DFT results

orthorhombic Ti$_3$VC$_3$N (space group Amm2, orthorhombic); r²SCAN; volumetric mass density 5.265 g/cm3; ⟨d$_{NN}$⟩ 2.100 Å; cell parameter a 3.002 Å; b-axis length 6.015 Å; lattice parameter c 8.544 Å; average distance from the V site to its 6 nearest neighbors 2.106 Å
monoclinic SrMgYWO$_6$ (space group Cm, monoclinic); TM; volume 12.9 Å³ per atom